First-principles data

* Zn-doped GaAs (10^19.3 cm⁻³) grown at 500 °C with an anion share of 1: VASP (PBEsol with hybrid band edges) common logarithm of the number of holes per cubic centimeter 19.27, dopant supersaturation 0.0382 eV
* Si: silicon with 1 B added and 4 Si removed, in charge state −2, structure 580747: our DFT code (PBEsol) energy change from the start -1.60 eV
* triclinic K3Na2AlO4 (space group #1): r2SCAN meta-GGA ΔEf -1.91 eV atom⁻¹
* Sr2FeO4 (space group I4/mmm): r2SCAN+U crystal density 5.30 g cm⁻³, energy relative to competing phases -21 meV atom⁻¹, density of states at the Fermi level 0.09 per eV per atom
* rhombohedral NaLuO2 (space group #166): r2SCAN meta-GGA hydrogenic donor ionization energy ED 45.40 meV, hydrogenic donor radius 12.2 Å, effective static dielectric constant seen by a point charge 12.9
* tetragonal VON (space group #129): r2SCAN+D4 total magnetic moment per atom 0.00 μB/atom
* rhombohedral Ba11Te3Se6F4 (space group #166): a fit to the RPA's screening (on r2SCAN's bands) screening parameter 1.18 Å⁻¹
* monoclinic CsN3 (0 2 1) (space group #12): r2SCAN+rVV10 surface energy 0.30 J/m2
* orthorhombic Ag3AsS4 (space group #31): r2SCAN meta-GGA lowest formation energy of an AB + BA antisite defect pair 2.63 eV
* rhombohedral ZnGa7Te8 (space group #160): r2SCAN meta-GGA energy relative to competing phases 52 meV atom⁻¹, density of states at the Fermi level 0.20 per eV per atom
* orthorhombic BeInF5 (space group #62): r2SCAN+rVV10 total magnetic moment per atom 0.00 μB/atom
* Ba3La4O9 (space group P-3m1): r2SCAN meta-GGA crystal density 6.32 g cm⁻³, energy relative to competing phases 14 meV atom⁻¹, atomization energy per atom 6.29 eV atom⁻¹
* monoclinic ordered In0.25Al0.75N (space group #6): r2SCAN meta-GGA crystal density 4.51 g cm⁻³, atomization energy per atom 5.22 eV atom⁻¹
* hexagonal HfAs (space group #187): r2SCAN+rVV10 crystal density 10.61 g cm⁻³, energy relative to competing phases 128 meV atom⁻¹, atomization energy per atom 5.92 eV atom⁻¹, density of states at the Fermi level 0.28 per eV per atom
* tetragonal InPS4 (space group #82): r2SCAN+rVV10 ΔEf -0.49 eV atom⁻¹
* lone Ti in HfO2 at Δμ(O) = −4 eV: VASP (HSE06 single points, Freysoldt) (remark: Fermi level 2 eV below the conduction edge) formation energy 0.427 eV